Simulation summary

1. TaMo$_{2}$SnSe$_{8}$ [P-6m2, hexagonal]: PBE+D3(BJ) volume per atom 21.3 Å³/atom
2. MoSe$_{2}$ (molybdenum diselenide), neutral Mo on the Se site in a sheet, under -1% of biaxial strain in its plane, 36-atom cell: HSE06@PBE (remark: doubtful) E$_{vac}$ − E$_{VBM}$ 5.12 eV
3. Pb5SSe2Te2 [R3m], (11-20) surface, 6.6 Å film: DFT-r2SCAN electron affinity χ 3.90 eV
4. CsAgF$_{3}$ perovskite: PBE+D3 DOS within ~0.4 eV of E$_{F}$ 0.260 states/eV per atom
5. ordered In$_{1.5}$Al$_{0.5}$O$_{3}$ [R3, rhombohedral], Zn dopant on an Al site, 1 in 4: DFT-PBE total magnetization of the cell 0.999 μB, highest spin moment of any atom 0.098 μB
6. WMoN [I4$_{1}$md, tetragonal], (110) facet, 4.5 Å film: DFT-PBE workfunction 4.23 eV
7. ordered MgS$_{0.25}$Te$_{0.75}$ [P3m1, trigonal], neutral interstitial H, 32-atom cell: AM05 total magnetization of the cell 1 μB, highest spin moment of any atom 0.420 μB
8. ordered Al$_{0.25}$Ga$_{0.75}$P [P-43m, cubic], Fe dopant on an Al site, 1 in 4: DFT-PBEsol (remark: doubtful) energy of substitution 2.24 eV
9. RbK2AuO [P4/mmm]: MACE-MPA-0 (machine-learned potential) G$_{Hill}$ 10.45 GPa, isotropic Young's modulus in the Voigt–Reuss–Hill (VRH) scheme 25.78 GPa, ω$_{max}$(Γ) of the simulation cell 199.4 cm-1, VRH Poisson's ratio 0.234, isotropic aggregate V$_{P}$ 2.728 km s⁻¹, polycrystalline transverse sound velocity 1.607 km s⁻¹
10. Ta$_{4}$NbWCN$_{5}$ [Pm, monoclinic]: PET-OMat-S (machine-learned potential) bulk modulus B 307 GPa
11. ordered Zr$_{0.25}$Ti$_{0.75}$Si$_{2}$ [C222, orthorhombic], neutral Si on the Ti site (site 2 of 2), 24-atom cell, from the pure elements: DFT-PBE energy of formation 4.19 eV
12. ordered In$_{0.8}$Al$_{0.2}$As [R3m, rhombohedral]: PET-OMAD-S (machine-learned potential) G$_{Hill}$ 26.04 GPa, isotropic Young's modulus in the Voigt–Reuss–Hill (VRH) scheme 67.47 GPa, C$_{11}$ 95.21 GPa, C$_{12}$ 36.79 GPa, C$_{13}$ 31.75 GPa, C$_{33}$ 103.2 GPa
13. Nb$_{2}$ZrTiO$_{8}$ [I4/mmm, tetragonal]: DFT-PBEsol highest spin moment of any atom 0.443 μB
14. MoSSe, neutral Se-on-S antisite in a sheet, 36-atom cell: DFT-PBEsol thickness excluding van der Waals radii 3.413 angstrom, average outward displacement of the defect's nearest neighbors 0.008 angstrom, largest host-atom relaxation distance 0.046 angstrom
15. HfPtS$_{4}$, ultrathin sheet: DFT-PBEsol ω$_{max}$(Γ) of the simulation cell 338.0 cm-1
16. Sr3Ca3Au2Zn2 [Amm2]: PET-OMAD-S (machine-learned potential) bulk modulus B 31 GPa